Simulation summary

Calculations on GeMg₂P₄Sn (space group Pc, no. 7) with r2SCAN+rVV10 yield a computed band gap of 1.66 eV. With HSE06, we obtain for AgB₃O₅ (space group P2₁2₁2₁, no. 19) a computed band gap of 4.04 eV. Calculations on Cl₁₃KPb₃Sr₃ (space group R3, no. 146) with G0W0 with spin-orbit coupling yield a computed band gap of 5.64 eV. Calculations on AgAsMnO₄ (space group Pnma, no. 62) with r2SCAN+U+rVV10 yield a computed band gap of 1.44 eV. Calculations on HfSn3O8 (space group Cmmm) with DD-r2SCANH with spin-orbit coupling yield a computed band gap of 4.83 eV. Calculations on CaUZr22O24N16 (space group Pm) with r2SCANh yield a computed band gap of 3.08 eV. With r²SCAN, we obtain for F₆KNaRbTl (space group P2₁/c, no. 14) a computed band gap of 4.36 eV. With r²SCAN, we obtain for HfAs2O7 (space group P-1) a computed band gap of 4.88 eV. With HSE06, we obtain for BaMgTe₂ (space group I4̄2d, no. 122) a computed band gap of 2.38 eV. Calculations on AlCuY (space group P6̄2m, no. 189) with r²SCAN yield a computed band gap of 0.00 eV. Calculations on GeS₄Zn₂ (space group I4̄2m, no. 121) with G0W0 with spin-orbit coupling yield a computed band gap of 4.01 eV. With HSE06, we obtain for B₆O₁₂U (space group R3̄, no. 148) a computed band gap of 4.09 eV.